First-principles data

Calculations on Ag₃BiTe₄ [No. 12] with r²SCAN+rVV10 yield a total magnetic moment per atom of 0.00 μB/atom.
Calculations on the (11-1) surface of Ba8In8O19 [Cm] with DFT-r2SCAN yield a specific surface energy of 0.98 J/m2.
With strained cells' levels (r²SCAN, without spin-orbit coupling), we obtain for BiSe2 [C2/m] a deformation potential constant for holes of 2.1 eV.
Calculations on K₂Pb₂Ge₂O₇ [No. 147] with DFT-HSE06 yield a theoretical direct band gap of 4.36 eV.
With the Bethe-Salpeter equation for an X-ray absorption spectrum (on r²SCAN's bands), we obtain for scheelite HoAsO₄ a BSE-calculated cross-section σ at the first peak of the oxygen K-edge NEXAFS spectrum of 2.16 Mb.
Calculations on Sc6Sb5Te [C2/m] with the Boltzmann equation for a metal (on r²SCAN's electron-phonon coupling, with PBEsol's spin-orbit correction) yield an electronic mean free path ℓ at T = 300 K from r²SCAN, with any spin–orbit coupling correction included of 16.9 nm, a phonon-limited electrical resistivity at 300 K (r2SCAN, including any spin-orbit correction) of 19.42 μΩ·cm, a line resistivity at 8 nm linewidth and 300 K (square cross-section, r2SCAN with any spin-orbit coupling correction) of 61.6 μΩ·cm, an electron Drude lifetime τD at T = 300 K from r2SCAN, with spin–orbit correction if any of 26.7 fs, a ratio of the resistivity along the least conductive direction to that along the most conductive of 1.02 and an intrinsic (phonon-limited) resistivity along the easy transport direction at 300 K of 19.18 μΩ·cm.
With DFT-r2SCAN, we obtain for MnCo₃Ge₂ [No. 164] a total magnetic moment per atom of 1.01 μB/atom.
With AMSET (on r²SCAN's bands), we obtain for Sr₃Ga₃N₅ [No. 2] (wavelength: 470, thickness: 400, diameter: 20, bias: 0.8, gap: HSE06, bands: semilocal) an electron mobility in the photodiode of 156.2 cm²/Vs and a hole mobility in the photodiode of 9.8 cm²/Vs.
Calculations on Gd₂W₃O₁₂ [No. 60] with r²SCAN+U, with HSE06's ε∞ yield a static relative permittivity of 6.3.
With DFT-r2SCAN, we obtain for RbSbTeO₆ [No. 74] a bulk modulus B0 of 128 GPa.
With DD-r²SCANH with spin-orbit coupling, we obtain for ternary skutterudite Ge₃Ir₂Se₃ a theoretical energy gap of 1.35 eV.
With DFT-r2SCAN, we obtain for Ga2Se5 [C2/c] (remark: or more) a hole effective mass in the heaviest direction of 50 mₑ.
With strained cells' levels (r²SCAN, without spin-orbit coupling), we obtain for Bi2SeS2 [Pnma] (temperature: 600, bands: hse06, carriers: electrons, doping: 19) an electron deformation potential of 1.8 eV.
With r²SCAN+rVV10, we obtain for β-NaFeO2-type MgSiN₂ a mass density of 3.16 g/cm³, a formation energy with respect to competing phases of -215 meV/atom and a cohesive energy (E_coh) of 5.48 eV/atom. In experiments on it, the density is 3.12 g/cm³ (X-ray density, X-ray powder diffraction).
With Boltzmann equation in r²SCAN, we obtain for Sr₂HoSbO₆ [No. 14] a relative coherence contribution to the lattice thermal conductivity at 300 K (BTE, r2SCAN) of 11.00 %, a max/min LTC anisotropy at 300 K (DFT-r2SCAN + BTE) of 1.10, a smallest principal value of the lattice thermal conductivity tensor at 300 K from the Boltzmann transport equation with r²SCAN of 3.38 W/m·K, a mean relative phonon linewidth at 300 K (BTE, r2SCAN) of 2.50 % and an average κL (r2SCAN, 300 K) of 3.52 W/m·K.
Calculations on tetragonal La₄Ni₃O₁₀ with Meep, on r²SCAN yield a WGP extinction ratio at 365 nm of 4.0 dB and a pass-axis transmittance of the wire grid at 365 nm of 82 %.